DFT results

According to the bands' velocities (r2SCAN, with PBEsol's spin-orbit correction), PtNiCoSi6 (space group No. 44) (spin-orbit: if heavy) has a plasma energy in r2SCAN, with any correction for spin-orbit coupling of 4.67 eV.

According to the bands' velocities (r2SCAN, with PBEsol's spin-orbit correction), Os2ZrHf (space group No. 123) has a plasma energy in r2SCAN, with any correction for spin-orbit coupling of 3.92 eV.

At the the bands' velocities (r2SCAN, with PBEsol's spin-orbit correction) level, PtTe2 (space group No. 164) shows a plasma energy in r2SCAN, with any correction for spin-orbit coupling of 3.39 eV.

According to the bands' velocities (r2SCAN, with PBEsol's spin-orbit correction), TcReB4 (space group No. 51) has a plasma energy in r2SCAN, with any correction for spin-orbit coupling of 5.61 eV.

At the the bands' velocities (r2SCAN, with PBEsol's spin-orbit correction) level, L10 HgPd (spin-orbit: if heavy) shows a plasma energy in r2SCAN, with any correction for spin-orbit coupling of 6.55 eV.

At the the bands' velocities (r2SCAN, with PBEsol's spin-orbit correction) level, Fe4Co3IrAl5Si3 (space group R3m) (spin-orbit: if heavy) shows a plasma energy in r2SCAN, with any correction for spin-orbit coupling of 3.57 eV.

At the the bands' velocities (r2SCAN, with PBEsol's spin-orbit correction) level, HfSiTe (space group No. 129) (spin-orbit: if heavy) shows a plasma energy in r2SCAN, with any correction for spin-orbit coupling of 3.47 eV.

At the the bands' velocities (r2SCAN, with PBEsol's spin-orbit correction) level, Hf4ZrAl3C7 (space group P3m1) (spin-orbit: if heavy) shows a plasma energy in r2SCAN, with any correction for spin-orbit coupling of 2.94 eV.

At the the bands' velocities (r2SCAN, with PBEsol's spin-orbit correction) level, HfZrGa6 (space group I4mm) (spin-orbit: if heavy) shows a plasma energy in r2SCAN, with any correction for spin-orbit coupling of 4.98 eV.

At the the bands' velocities (r2SCAN, with PBEsol's spin-orbit correction) level, HfTiAlN (space group P63mc) (spin-orbit: if heavy) shows a plasma energy in r2SCAN, with any correction for spin-orbit coupling of 3.92 eV.

According to the bands' velocities (r2SCAN, with PBEsol's spin-orbit correction), Bi2Y2Te (space group No. 129) (spin-orbit: if heavy) has a plasma energy in r2SCAN, with any correction for spin-orbit coupling of 3.35 eV.

At the the bands' velocities (r2SCAN, with PBEsol's spin-orbit correction) level, Be2PtPd (space group No. 123) (spin-orbit: if heavy) shows a plasma energy in r2SCAN, with any correction for spin-orbit coupling of 6.72 eV.

At the the bands' velocities (r2SCAN, with PBEsol's spin-orbit correction) level, ZrHf2ScN4 (space group No. 123) (spin-orbit: if heavy) shows a plasma energy in r2SCAN, with any correction for spin-orbit coupling of 7.36 eV.

At the the bands' velocities (r2SCAN, with PBEsol's spin-orbit correction) level, Hf4ScN4 (space group No. 87) shows a plasma energy in r2SCAN, with any correction for spin-orbit coupling of 4.08 eV.

At the the bands' velocities (r2SCAN, with PBEsol's spin-orbit correction) level, PaTh3C4 (space group No. 12) (spin-orbit: if heavy) shows a plasma energy in r2SCAN, with any correction for spin-orbit coupling of 3.04 eV.

At the the bands' velocities (r2SCAN, with PBEsol's spin-orbit correction) level, cubic ReO3 (space group Pm-3m) shows a plasma energy in r2SCAN, with any correction for spin-orbit coupling of 5.70 eV.